Calculated properties

Q: What does r2SCAN+rVV10 give for HF/Ge(111):H, with each top-layer Ge bonded to a single H (molecularly adsorbed at 0.80 per nm²)?
A: The adsorption-induced deformation energy of the surface is 0.02 eV, the energy cost of distorting the adsorbate from its free geometry to its adsorbed geometry is 0.01 eV, the interaction energy of adsorbate and substrate frozen in their adsorbed geometries is -0.19 eV, the ΔEc,nl on adsorption (nonlocal dispersion term) is -0.06 eV, the change in zero-point vibrational energy on adsorption is 0.04 eV and the largest harmonic wavenumber of the adsorbed species is 3766 cm-1.